crystal  symmetry  method  remark  alloy formation enthalpy from the R-3m parent compounds AgInO2 and AgInS2 [meV per atom]
AgInSO  P2/m  WC  doubtful: it includes the strain energy of another functional's geometry  103.3